Simulation summary

Pt (space group Fm-3m, #225), step running along the [010] direction on the (100) facet, no reconstruction, monolayer-high, from the (701) vicinal surface with 13.7 Å wide terraces / DFT-PBEsol / relaxation-induced lowering of the step energy E_step per repeat unit along the edge 297 meV / number of missing neighbors within 3.32 Å per step period, in excess of those of the terraces 2 / repeat distance along the step 3.92 Å / step height 1.96 Å